Computed values

Q: What does r²SCAN give for an O atom (bonded to 2 In and 2 Ga; 3.98 Å from the defect) at two interstitial H from a split H2 (charge 0; as one H on metal and a hydroxyl; the metals nearest to either H are In at 1.8 Å, In at 2.6 Å, In at 2.6 Å, In at 2.6 Å and In at 2.7 Å) in a-In–Ga–Zn–O with cation ratio In:Ga:Zn = 4:1:1 (remark: not checked against measurements; a learned potential made the glass; with the core hole its sign may differ)?
A: The initial-state O 1s binding-energy shift (relative to its element's mean in the defect-free film) is 0.07 eV and the initial-state O 1s binding-energy shift (relative to the same atom without the defect) is -0.10 eV.

Task: estimate the r²SCAN result for an O atom (bonded to 3 In and 1 Zn; 3.25 Å from the defect) at an O vacancy with one H 2.6 Å away (charge -1; as H on metal; the missing O was bonded to 2 In and 1 Zn; the metals nearest to the vacant site are In at 1.5 Å, In at 1.9 Å, Zn at 3.3 Å, Zn at 3.4 Å and Zn at 3.5 Å) in InGaZnO4 (amorphous, low density, 5.53 g/cm³) (remark: not checked against measurements; a learned potential made the glass; the structure isn't a minimum in HSE06; metals trap two of the electrons, and in HSE06 such forms are almost never as stable as charge +1; without the cell's charged background, about 0.2 eV higher per unit of positive charge; with the core hole its sign may differ).
Answer: initial-state O 1s binding-energy shift (relative to its element's mean in the defect-free film) 0.05 eV and initial-state O 1s binding-energy shift (relative to the same atom without the defect) 0.25 eV

Q: What does r²SCAN give for an O atom (bonded to 3 Ga; 3.87 Å from the defect) at an O vacancy (charge +2; the missing O was bonded to 4 Ga; nearest metals Ga at 2.0 Å, Ga at 2.1 Å, Ga at 2.3 Å, Ga at 2.4 Å and Ga at 3.6 Å) in a-Ga-Zn-O (cation ratio Ga:Zn = 5:1) (remark: not checked against measurements; a learned potential made the glass; without the cell's charged background, about 0.2 eV higher per unit of positive charge; with the core hole its sign may differ)?
A: The initial-state O 1s binding-energy shift (relative to its element's mean in the defect-free film) is 0.73 eV and the initial-state O 1s binding-energy shift (relative to the same atom without the defect) is 0.39 eV.

Task: estimate the r²SCAN result for an O atom (bonded to 2 Ga and 1 Zn; 2.99 Å from the defect) at an O vacancy holding two H (charge 0; as two H on metals; the missing O was bonded to 2 Ga and 1 Zn; nearest metals Ga at 1.8 Å, Zn at 2.0 Å, Ga at 2.8 Å, Zn at 3.2 Å and Zn at 3.3 Å) in a-Ga-Zn-O (cation ratio Ga:Zn = 1:5) (remark: not checked against measurements; a learned potential made the glass; includes a lasting rearrangement of the glass; with the core hole its sign may differ).
Answer: initial-state O 1s binding-energy shift (relative to its element's mean in the defect-free film) 0.52 eV and initial-state O 1s binding-energy shift (relative to the same atom without the defect) 0.20 eV

Task: estimate the r²SCAN result for an O atom (bonded to 2 In, 1 Ga and 1 Zn; 2.95 Å from the defect) at interstitial H (charge +1; as a hydroxyl; nearest metals Zn at 2.3 Å, Ga at 2.5 Å, Ga at 2.6 Å, In at 2.6 Å and In at 2.9 Å) in a-In–Ga–Zn–O with cation ratio In:Ga:Zn = 2:1:3 (remark: not checked against measurements; a learned potential made the glass; without the cell's charged background, about 0.2 eV higher per unit of positive charge; with the core hole its sign may differ).
Answer: initial-state O 1s binding-energy shift (relative to its element's mean in the defect-free film) -0.08 eV and initial-state O 1s binding-energy shift (relative to the same atom without the defect) 0.16 eV

Q: What does r²SCAN give for an O atom (bonded to 3 Ga; 2.58 Å from the defect) at an O vacancy holding one H (charge -1; as H on metal; the missing O was bonded to 1 In and 2 Ga; nearest metals Ga at 1.3 Å, Ga at 1.8 Å, In at 2.4 Å, Ga at 3.1 Å and Ga at 3.6 Å) in a-In-Ga-O (cation ratio In:Ga = 1:5) (remark: not checked against measurements; a learned potential made the glass; the structure isn't a minimum in HSE06; it may ionize in a larger cell; metals trap two of the electrons, and in HSE06 such forms are almost never as stable as charge +1; without the cell's charged background, about 0.2 eV higher per unit of positive charge; with the core hole its sign may differ)?
A: The initial-state O 1s binding-energy shift (relative to its element's mean in the defect-free film) is -0.66 eV and the initial-state O 1s binding-energy shift (relative to the same atom without the defect) is 0.00 eV.

Task: estimate the r²SCAN result for an O atom (bonded to 1 In, 1 Ga and 1 Zn; 2.38 Å from the defect) at an O vacancy holding two H (charge +2; as one H on metal and a hydroxyl; the missing O was bonded to 2 In, 1 Ga and 1 Zn; nearest metals Zn at 2.0 Å, In at 2.2 Å, In at 2.3 Å, Ga at 2.5 Å and In at 3.4 Å) in a-In–Ga–Zn–O with cation ratio In:Ga:Zn = 1:2:1 (remark: not checked against measurements; a learned potential made the glass; without the cell's charged background, about 0.2 eV higher per unit of positive charge; with the core hole its sign may differ).
Answer: initial-state O 1s binding-energy shift (relative to its element's mean in the defect-free film) 0.20 eV and initial-state O 1s binding-energy shift (relative to the same atom without the defect) 0.18 eV

Q: What does r²SCAN give for an O atom (bonded to 3 In and 1 Zn; 3.55 Å from the defect) at interstitial H (charge +1; as a hydroxyl; nearest metals Zn at 2.3 Å, In at 2.7 Å, Zn at 2.8 Å, In at 2.9 Å and Zn at 3.0 Å) in amorphous In-Zn oxide (In:Zn = 1:2) (remark: not checked against measurements; a learned potential made the glass; includes a lasting rearrangement of the glass; without the cell's charged background, about 0.2 eV higher per unit of positive charge; with the core hole its sign may differ)?
A: The initial-state O 1s binding-energy shift (relative to its element's mean in the defect-free film) is 0.09 eV and the initial-state O 1s binding-energy shift (relative to the same atom without the defect) is 0.04 eV.

Task: estimate the r²SCAN result for an O atom (bonded to 3 In and 1 Zn; 3.31 Å from the defect) at interstitial H (charge -1; as H on metal; nearest metals Zn at 1.6 Å, In at 1.9 Å, In at 2.8 Å, Ga at 3.1 Å and In at 3.4 Å) in amorphous In-Ga-Zn oxide (In:Ga:Zn = 3:2:1) (remark: not checked against measurements; a learned potential made the glass; usually not the lowest form at this charge; includes a lasting rearrangement of the glass; without the cell's charged background, about 0.2 eV higher per unit of positive charge; with the core hole its sign may differ).
Answer: initial-state O 1s binding-energy shift (relative to its element's mean in the defect-free film) -0.23 eV and initial-state O 1s binding-energy shift (relative to the same atom without the defect) 0.02 eV

Task: estimate the r²SCAN result for an O atom (bonded to 2 Ga and 1 Zn; 2.88 Å from the defect) at an O vacancy holding one H (charge +1; as H on metal; the missing O was bonded to 1 Ga and 2 Zn; nearest metals Zn at 1.7 Å, Zn at 2.0 Å, Ga at 2.9 Å, Ga at 3.0 Å and Ga at 3.4 Å) in a-Ga-Zn-O (cation ratio Ga:Zn = 1:1) (remark: not checked against measurements; a learned potential made the glass; without the cell's charged background, about 0.2 eV higher per unit of positive charge; with the core hole its sign may differ).
Answer: initial-state O 1s binding-energy shift (relative to its element's mean in the defect-free film) -0.08 eV and initial-state O 1s binding-energy shift (relative to the same atom without the defect) -0.05 eV

Task: estimate the r²SCAN result for an O atom (bonded to 3 Ga; 2.58 Å from the defect) at an O vacancy holding one H (charge -1; as H on metal; the missing O was bonded to 1 In and 2 Ga; nearest metals Ga at 1.7 Å, Ga at 1.9 Å, In at 2.2 Å, In at 3.2 Å and Ga at 3.5 Å) in amorphous In-Ga oxide (In:Ga = 1:2) (remark: not checked against measurements; a learned potential made the glass; the structure isn't a minimum in HSE06; metals trap two of the electrons, and in HSE06 such forms are almost never as stable as charge +1; without the cell's charged background, about 0.2 eV higher per unit of positive charge; with the core hole its sign may differ).
Answer: initial-state O 1s binding-energy shift (relative to its element's mean in the defect-free film) 0.20 eV and initial-state O 1s binding-energy shift (relative to the same atom without the defect) -0.07 eV

Q: What does r²SCAN give for an O atom (neighbours Ga at 1.88 Å (which has 5 O), Ga at 1.91 Å (5 O), In at 2.20 Å (6 O), In at 2.46 Å (6 O)) in a-In-Ga-O (cation ratio In:Ga = 2:1) (defect-free, quenched sample 7) (remark: not checked against measurements; a learned potential made the glass)?
A: The initial-state O 1s binding-energy shift (relative to its element's mean in the defect-free film) is -0.33 eV.

Task: estimate the r²SCAN result for an O atom (bonded to 1 In and 2 Ga; 3.36 Å from the defect) at an O vacancy (charge +2; the missing O was bonded to 2 In, 1 Ga and 1 Zn; nearest metals In at 2.3 Å, In at 2.6 Å, Zn at 2.7 Å, Ga at 2.7 Å and In at 3.4 Å) in a-In–Ga–Zn–O with cation ratio In:Ga:Zn = 2:3:1 (remark: not checked against measurements; a learned potential made the glass; without the cell's charged background, about 0.2 eV higher per unit of positive charge; with the core hole its sign may differ).
Answer: initial-state O 1s binding-energy shift (relative to its element's mean in the defect-free film) 0.28 eV and initial-state O 1s binding-energy shift (relative to the same atom without the defect) 0.11 eV

Task: estimate the r²SCAN result for an O atom (bonded to 1 In and 3 Zn; 2.99 Å from the defect) at an O vacancy holding one H (charge -1; as H on metal; the missing O was bonded to 1 In and 3 Zn; nearest metals In at 1.7 Å, Zn at 1.9 Å, Zn at 2.0 Å, Zn at 2.2 Å and Zn at 3.1 Å) in amorphous In-Zn oxide (In:Zn = 1:3) (remark: not checked against measurements; a learned potential made the glass; it may ionize in a larger cell; metals trap two of the electrons, and in HSE06 such forms are almost never as stable as charge +1; without the cell's charged background, about 0.2 eV higher per unit of positive charge; with the core hole its sign may differ).
Answer: initial-state O 1s binding-energy shift (relative to its element's mean in the defect-free film) 0.41 eV and initial-state O 1s binding-energy shift (relative to the same atom without the defect) -0.05 eV

Q: What does r²SCAN give for an O atom (bonded to 3 Ga; 2.42 Å from the defect) at interstitial H (charge -1; as a hydroxyl; nearest metals Ga at 2.4 Å, In at 2.4 Å, Ga at 2.5 Å, Zn at 2.6 Å and Ga at 2.7 Å) in a-In–Ga–Zn–O with cation ratio In:Ga:Zn = 1:4:1 (remark: not checked against measurements; a learned potential made the glass; metals trap two of the electrons, and in HSE06 such forms are almost never as stable as charge +1; without the cell's charged background, about 0.2 eV higher per unit of positive charge; with the core hole its sign may differ)?
A: The initial-state O 1s binding-energy shift (relative to its element's mean in the defect-free film) is 0.63 eV and the initial-state O 1s binding-energy shift (relative to the same atom without the defect) is 0.29 eV.

Q: What does r²SCAN give for an O atom (bonded to 3 Ga; 2.72 Å from the defect) at an O vacancy holding one H (charge -1; as H on metal; the missing O was bonded to 3 Ga; nearest metals Ga at 1.7 Å, Ga at 1.9 Å, Ga at 2.1 Å, Ga at 3.1 Å and Ga at 3.3 Å) in am-Ga2O3 (remark: not checked against measurements; a learned potential made the glass; metals trap two of the electrons; includes a lasting rearrangement of the glass; without the cell's charged background, about 0.2 eV higher per unit of positive charge; with the core hole its sign may differ)?
A: The initial-state O 1s binding-energy shift (relative to its element's mean in the defect-free film) is 0.22 eV and the initial-state O 1s binding-energy shift (relative to the same atom without the defect) is -0.17 eV.